{"formula": "Zr3Pd2PtGa3", "sg": "P-6", "xc": "r2SCAN", "orbital-resolved DOS at EF for Zr 4d (eV⁻¹ per Zr atom)": 0.69, "orbital-resolved DOS at EF for Pd 4d (eV⁻¹ per Pd atom)": 0.14, "orbital-resolved DOS at EF for Pt 5d (eV⁻¹ per Pt atom)": 0.18, "orbital-resolved DOS at EF for Ga 4s (eV⁻¹ per Ga atom)": 0.021, "orbital-resolved DOS at EF for Ga 4p (eV⁻¹ per Ga atom)": 0.20}
{"formula": "Mn3CoRh12", "sg": "P4/mmm", "xc": "r2SCAN", "orbital-resolved DOS at EF for Mn 3d (eV⁻¹ per Mn atom)": 0.52, "orbital-resolved DOS at EF for Co 3d (eV⁻¹ per Co atom)": 0.93, "orbital-resolved DOS at EF for Rh 4d (eV⁻¹ per Rh atom)": 1.01}
{"formula": "YCuS2", "sg": "P2/m", "xc": "r2SCAN", "average volume of yttrium atoms by Bader partitioning [Å³]": 14.1, "average volume of copper atoms by Bader partitioning [Å³]": 13.7, "average volume of sulfur atoms by Bader partitioning [Å³]": 27.0}
{"formula": "ScRuSbO6", "sg": "P4_2nm", "xc": "r2SCAN", "average electron effective mass [m0]": 4.50}